DFT results

compound, symmetry, system, theory, remark, result
S6TiWZr, -, nanosheet, LDA, -, density of states within about 0.2 eV of the Fermi level 0.594 states/eV per atom
Ga2Al2N3As, Pm, -, PBEsol+D3, -, density of states within about 0.2 eV of the Fermi level 0.054 states/eV per atom
ZrNb3, Cmmm, -, LAK, -, density of states within about 0.2 eV of the Fermi level 1.440 states/eV per atom; mean Fermi velocity 3.846 10⁵ m/s
C5Ti4W, No. 166, "+1.6% (0001) biaxial strain, out-of-plane dimension fixed", LDA, -, density of states within about 0.2 eV of the Fermi level 0.276 states/eV per atom
Au2I3, R-3c, at 8 GPa, r²SCAN+D3(BJ), -, density of states within about 0.2 eV of the Fermi level 0.674 states/eV per atom
W2Zr, No. 227, -2.4% isotropic strain within the (001) plane, PW91+SOC, -, density of states within about 0.2 eV of the Fermi level 0.533 states/eV per atom
AlCo2Mo, No. 123, -, PBE, -, density of states within about 0.2 eV of the Fermi level 0.514 states/eV per atom; mean Fermi velocity 3.741 10⁵ m/s; shear modulus (Hill average) 129.7 GPa; Young's modulus (Hill average) 324.3 GPa; elastic constant C11 403.3 GPa; elastic constant C12 104.1 GPa
LiNaNbSe2, No. 156, -, revTPSS, -, density of states within about 0.2 eV of the Fermi level 0.399 states/eV per atom
CuMn2NiSb2, No. 160, uniaxial strain ε = +1.6% along [0001], r²SCAN, -, density of states within about 0.2 eV of the Fermi level 0.188 states/eV per atom; spin polarisation near the Fermi level 69.56 %; largest spin moment on one atom 4.152 μB
C5Nb2Si3, No. 160, "+2% strain along [0001], no Poisson relaxation", revTPSS, -, density of states within about 0.2 eV of the Fermi level 0.386 states/eV per atom
AgCu4Ir, No. 6, -, LDA, -, density of states within about 0.2 eV of the Fermi level 0.551 states/eV per atom
FeNiP, No. 189, -, PBE, -, density of states within about 0.2 eV of the Fermi level 0.635 states/eV per atom; spin polarisation near the Fermi level -62.11 %; largest spin moment on one atom 1.425 μB
SnSi3C2Ge2, Cm, -, GFN1-xTB (tight binding), -, density of states within about 0.2 eV of the Fermi level 0.245 states/eV per atom
Nb2Se3Te, No. 156, -, LDA, -, density of states within about 0.2 eV of the Fermi level 0.984 states/eV per atom
Zn3SiSe, P3m1, -, LDA, -, density of states within about 0.2 eV of the Fermi level 0.199 states/eV per atom
Co3Fe4Ni, No. 65, -, PBE, -, density of states within about 0.2 eV of the Fermi level 0.997 states/eV per atom; spin polarisation near the Fermi level -69.00 %; largest spin moment on one atom 2.782 μB
BaTe6Zr, No. 38, -3% isotropic strain within the (001) plane, PBE, -, density of states within about 0.2 eV of the Fermi level 0.330 states/eV per atom
TiW2, No. 69, -, MS2, -, density of states within about 0.2 eV of the Fermi level 0.973 states/eV per atom; mean Fermi velocity 4.529 10⁵ m/s
Ir3NiPtSi5, No. 99, -, PBEsol, -, density of states within about 0.2 eV of the Fermi level 0.528 states/eV per atom
B2 AlRu, Pm-3m, -, PBE, -, density of states within about 0.2 eV of the Fermi level 0.812 states/eV per atom; mean Fermi velocity 5.462 10⁵ m/s
Co3Cu2, No. 12, +1.6% isotropic strain within the (100) plane, AM05, -, "density of states within about 0.2 eV of the Fermi level 1.088 states/eV per atom; spin polarisation near the Fermi level -68.71 %; largest spin moment on one atom 1.560 μB; energy relative to the unstrained cell 4.086 meV/atom; mean in-plane stress, positive in tension 3.574 GPa"
C2NbSi, No. 186, -, RPBE, -, density of states within about 0.2 eV of the Fermi level 0.409 states/eV per atom
AlCuRh, No. 74, at a pressure of 12 GPa, revPBE, -, density of states within about 0.2 eV of the Fermi level 0.430 states/eV per atom
As4CdCu3Mg2, No. 111, keeping the Cu3Mg2CdP4 lattice, RPBE, -, density of states within about 0.2 eV of the Fermi level 0.456 states/eV per atom
Ag3AuCu2Sn2, No. 38, at a pressure of 5 GPa, PBE, -, density of states within about 0.2 eV of the Fermi level 0.268 states/eV per atom
Bi2CaMn, No. 119, "+4.5% strain along [100], no Poisson relaxation", PBEsol, doubtful, density of states within about 0.2 eV of the Fermi level 0.273 states/eV per atom
Ga2GeIn2Te5, No. 160, "-1.5% (0001) biaxial strain, out-of-plane dimension fixed", PBEsol, -, "density of states within about 0.2 eV of the Fermi level 0.404 states/eV per atom; mean in-plane stress, positive in tension -1.775 GPa"
Hg2La, No. 191, -2% isotropic strain within the (0001) plane, PBE, -, "density of states within about 0.2 eV of the Fermi level 0.841 states/eV per atom; mean Fermi velocity 4.520 10⁵ m/s; energy relative to the unstrained cell 8.183 meV/atom; mean in-plane stress, positive in tension -2.450 GPa"
Sn4Ge3Si3, R3m, -, PBEsol, -, density of states within about 0.2 eV of the Fermi level 0.122 states/eV per atom
CuAl2-type AuPb2, -, -, AM05, -, density of states within about 0.2 eV of the Fermi level 0.370 states/eV per atom
Pt3Se5Te, No. 156, -, optB86b-vdW, -, density of states within about 0.2 eV of the Fermi level 0.300 states/eV per atom
Ba2O6TaTi, No. 123, +1% isotropic strain within the (100) plane, PBE, -, "density of states within about 0.2 eV of the Fermi level 0.246 states/eV per atom; energy relative to the unstrained cell 2.597 meV/atom; mean in-plane stress, positive in tension 3.138 GPa"